Computed values

Within PBEsol, tetragonal HfIr2Mg (space group No. 123) is found to have an elastic constant C44 of 99.98 GPa, a Poisson's ratio (Hill average) of 0.277, a longitudinal speed of sound in a polycrystal of 4.527 km/s, a transverse speed of sound in a polycrystal of 2.516 km/s and an elastic Debye temperature of 331.8 K.
hexagonal CInTiV (space group No. 186) was studied in MACE-MPA-0 (machine-learned potential), where its elastic constant C44 equals 68.49 GPa, its Poisson's ratio (Hill average) equals 0.289, its longitudinal speed of sound in a polycrystal equals 6.254 km/s, its transverse speed of sound in a polycrystal equals 3.405 km/s and its elastic Debye temperature equals 465.5 K.